PtBr2F2 (C2/c), (100) facet
functional: band alignment in G0W0 (on r2SCAN's bands)
IP (G0W0): 8.48 eV
one-shot GW electron affinity at the most stable facet: 5.36 eV

Bi2Sc3SbO12 (P-1), (11-1) facet
functional: band alignment in G0W0 (on r2SCAN's bands)
remark: about 0.7 eV less on a face of like energy
IP (G0W0): 8.89 eV
one-shot GW electron affinity at the most stable facet: 6.05 eV